| Crystal | Symmetry | Case | Functional | Remark | Result |
|---|---|---|---|---|---|
| gaseous Au(PF3)⁺ | - | singlet, cation of: (trifluorophosphine)gold | ωB97X-D3(BJ) | - | zero-point energy E_ZP 0.304 eV; lowest harmonic vibrational frequency 176 cm^-1; maximum harmonic vibrational wavenumber 1044 cm^-1 |
| V_OH defect (one H inside an O vacancy) in amorphous InGaZnO4 | - | -1 charge state, H–Ga and H–In bond lengths 1.53 and 2.28 Å, shortest H···O distance 2.52 Å | DFT (r2SCAN) | a learned potential made the glass; this method's wavenumbers just missed their lab check | highest H vibrational frequency in the harmonic approximation 1993 cm^-1; net atomic charge of H from Bader analysis -0.41 e |
| the aqueous half-reaction [Cu(C2H7NO)2(H2O)2]²⁺ + e⁻ ⇌ [Cu(C2H7NO)2]⁺ + 2 H2O | - | ligand, in any protonation state: ethanolamine | r²SCAN-D4/SMD//B3LYP-D4 with 12 explicit outer waters | the method's mean absolute error on like measurements is 0.30 V | standard potential E° vs. SHE -0.16 V |
| electron-attachment-induced cleavage of vapor-phase FeH(CO)3 into neutral Fe(CO)3 and the atomic hydrogen anion | - | - | B2GP-PLYP-D3(BJ)//ωB97X-D3(BJ) | not checked against measurements; spin-contaminated | 0 K thermochemical threshold energy 2.24 eV |
| TaCl5 on the unpassivated (111) face of bixbyite-phase Y2O3 | - | molecular adsorption, coverage 0.52 nm⁻² | r²SCAN+rVV10 | not checked against measurements | ΔE_ads (negative means binding) -4.15 eV |
| Si | - | point defect Mn_Si, charge +1, spin 1, about Td symmetry, nucleus: Si with 4 Si at 2.36 Å, 7.69 Å from the atom with the most spin, mean of 12 alike | hybrid DFT (HSE06) | may be spin-contaminated | Voronoi spin population of the atom -0.011 electrons; atomic p spin population ρ_p (PAW sphere) -0.005 electrons |
| 3C-SiC | F-43m, #216 | Vac_Si–O_C center, 3C polytype, charge 0, spin 1, about C3v symmetry, nucleus: Si with 4 C at 1.88 to 1.89 Å, 4.66 Å from the atom with the most spin, mean of 6 alike | r²SCAN on HSE06 geometries | - | Voronoi spin population of the atom 0.004 electrons |
| cluster of 6 tungsten atoms on an octahedrally coordinated (1T) PtSe2 monolayer | - | most stable structure located, not reacted with the substrate | HSE06+D3(BJ)//r²SCAN+rVV10 | the same calculation in r2SCAN+rVV10 missed its lab check; a larger cell may hold a lower, longer shape; rests on an intact structure that is metastable against reacting with the surface | average binding energy per atom of the supported cluster, free-atom reference (positive = bound) 5.18 eV; E_frag (4 + 2 atoms, fragments adsorbed) 5.76 eV |
| the reaction acac* + N2H4* → Hacac* + NH2NH* on Ru(10-15) | - | Hacac: acetylacetone (enol), acac: acetylacetonate | optB88-vdW//rev-vdW-DF2 | not checked against measurements | reaction energy for separately adsorbed reactants and products 0.11 eV |
| AlEt3 adsorbed on amorphous HfO2 with 6.7 OH per nm² | - | molecular adsorption, coverage 0.84 nm⁻² | r²SCAN+rVV10 | one small patch, and a learned potential made the glass | net Bader charge of the adsorbate 0.01 e; vacuum level shift ΔE_vac due to adsorption 0.67 eV |
| an isolated pair of neutral N and Bi atoms | - | lowest electronic state found, the interaction energy over the bare nuclei's repulsion | scalar-relativistic r²SCAN | not checked against measurements | φ(r = 0.5 Å) 0.0569; φ(r = 0.6 Å) 0.0386; φ(r = 0.7 Å) 0.0265 |
| amorphous indium-zinc oxide (2:1 In:Zn) | - | O atom (bonded to 1 In and 3 Zn; 3.28 Å from the defect) at an O vacancy (charge 0; the missing O was bonded to 3 In; nearest metals In at 1.4 Å, In at 2.1 Å, In at 2.4 Å, In at 3.3 Å and In at 3.3 Å) | DFT (r2SCAN) | not checked against measurements; a learned potential made the glass; with the core hole its sign may differ | initial-state oxygen 1s core-electron binding energy minus its mean value in the film without defects 0.32 eV; initial-state O 1s core-level binding energy shift relative to the same atom in the defect-free structure 0.09 eV |